Simulation summary

Task: estimate the PBEsol on r²SCAN+rVV10 geometries result for (0001)-oriented wurtzite Al$_{0.67}$Sc$_{0.33}$N between short-circuited titanium-terminated TiN(111) electrodes (8 cation planes thick, ordered alloy with zigzag chains of the rarer cation, at +2% biaxial strain, rock-salt TiN strained to fit the film, abrupt single-domain model) (remark: not checked against measurements; a band edge may be pinned at the Fermi level).
Answer: out-of-plane internal field E$_{int}$ in the film (positive if parallel to the polarization) 5.5 MV/cm

Task: estimate the LDA on r²SCAN+rVV10 geometries result for a polar Pca2_1 HfO$_2$(111) slab between the W faces of two WN(0001) electrodes shorted together (monodomain ferroelectric 6 cation layers thick, NiAs-phase WN strained to be commensurate with it, sharp interfaces, zero of polarization at cubic fluorite) (remark: not checked against measurements; the electrode is strained by up to 5.0%).
Answer: out-of-plane internal field E$_{int}$ in the film (positive if parallel to the polarization) 4.4 MV/cm

Task: estimate the r²SCAN+rVV10 result for (0001)-oriented wurtzite Al$_{0.67}$Sc$_{0.33}$N between short-circuited zirconium-terminated ZrN(111) electrodes (thickness = 8 cation planes, lower-concentration cation in ordered zigzag chains, misfit strain applied to the rock-salt ZrN electrodes, abrupt interfaces and a single domain assumed) (remark: not checked against measurements).
Answer: out-of-plane internal field E$_{int}$ in the film (positive if parallel to the polarization) -2.5 MV/cm

Q: What does LDA on r²SCAN+rVV10 geometries give for a Ru(0001)/m-Hf$_{0.5}$Zr$_{0.5}$O$_2$(001) (P21/c)/Ru(0001) capacitor under short-circuit boundary conditions (8 cation planes thick, ordered alloy, clamped to the polar phase's lattice, twofold axis a along the polar phase's long axis, hcp Ru strained to fit the film, abrupt single-domain model) (remark: not checked against measurements; the electrode is strained by up to 5.9%)?
A: The out-of-plane electric field strength in the film is 0.0 MV/cm.

Q: What does PBEsol in Quantum ESPRESSO on r²SCAN+rVV10 geometries give for a shorted capacitor of wurtzite Al0.67Sc0.33N (0001) between Ta-ended TaC(111) electrodes (8 cation planes thick, ordered alloy with zigzag chains of the rarer cation, rock-salt TaC strained to fit the film, abrupt single-domain model) (remark: not checked against measurements; carriers spilled into the film in r2SCAN+rVV10, so barriers and fields reflect a pinned band edge, not the interface)?
A: The out-of-plane internal field E$_{int}$ in the film (positive if parallel to the polarization) is -6.4 MV/cm.

Q: What does LDA on r²SCAN+rVV10 geometries give for (001)-oriented polar orthorhombic Hf$_{0.5}$Zr$_{0.5}$O$_2$ (space group Pca2_1) between short-circuited (110)-oriented molybdenum electrodes (8 cation planes thick, ordered alloy, bcc Mo strained to fit the film, abrupt single-domain model, polarization counted from cubic fluorite, with 1 O removed for each outermost cation at its top interface, polarized toward the top interface) (remark: not checked against measurements)?
A: The out-of-plane internal field E$_{int}$ in the film (positive if parallel to the polarization) is -4.8 MV/cm.

Q: What does RPBE on r²SCAN+rVV10 geometries give for a shorted capacitor of wurtzite AlN (0001) between Ni-ended NiAl(001) electrodes (8 cation planes thick, CsCl-type NiAl strained to fit the film, abrupt single-domain model) (remark: not checked against measurements; the electrode is strained by up to 6.0%)?
A: The out-of-plane internal field E$_{int}$ in the film (positive if parallel to the polarization) is -3.2 MV/cm.

Task: estimate the r²SCAN+rVV10 result for (001)-oriented polar orthorhombic Hf$_{0.5}$Zr$_{0.5}$O$_2$ (space group Pca2_1) between short-circuited (110)-oriented vanadium electrodes (thickness 8 cation planes, chemically ordered alloy, bcc-V strained in plane to the ferroelectric, atomically sharp interfaces, monodomain, polarization with respect to the cubic fluorite phase) (remark: not checked against measurements).
Answer: out-of-plane internal field E$_{int}$ in the film (positive if parallel to the polarization) -3.0 MV/cm

Q: What does self-consistent HSE06 on r²SCAN+rVV10 geometries give for the Rh(111)/w-AlN(0001)/Rh(111) capacitor in short circuit (8 cation layers thick, fcc Rh strained to match the film, abrupt interfaces, single domain) (remark: not checked against measurements; a hybrid is unreliable in the metal)?
A: The out-of-plane internal field E$_{int}$ in the film (positive if parallel to the polarization) is -0.8 MV/cm.

Task: estimate the PBEsol on r²SCAN+rVV10 geometries result for polar o-phase (Pca21) ZrO$_2$(001) with IrAl(110) top and bottom contacts shorted together (monodomain ferroelectric 8 cation layers thick, CsCl-phase IrAl strained to be commensurate with it, sharp interfaces, zero of polarization at cubic fluorite) (remark: not checked against measurements; sensitive to the k-mesh).
Answer: out-of-plane internal field E$_{int}$ in the film (positive if parallel to the polarization) 0.6 MV/cm

Task: estimate the r²SCAN+rVV10 result for a shorted capacitor of polar (Pca21) ZrO2 (001) between W-ended WN(0001) electrodes (8 cation planes thick, NiAs-type WN strained to fit the film, abrupt single-domain model, polarization counted from cubic fluorite) (remark: not checked against measurements; the electrode is strained by up to 6.8%).
Answer: out-of-plane internal field E$_{int}$ in the film (positive if parallel to the polarization) -0.1 MV/cm

Task: estimate the PBEsol on r²SCAN+rVV10 geometries result for a RuAl(001)/BaTiO$_3$(001)/RuAl(001) capacitor (P4mm film, Ru-terminated electrodes) under short-circuit boundary conditions (thickness 17 cation planes, terminated by TiO$_2$, RuAl in the CsCl structure strained to match the ferroelectric, abrupt junctions, single-domain state) (remark: not checked against measurements; the electrode is strained by up to 5.9%; carriers spilled into the film in r2SCAN+rVV10, so barriers and fields reflect a pinned band edge, not the interface).
Answer: out-of-plane internal field E$_{int}$ in the film (positive if parallel to the polarization) -1.9 MV/cm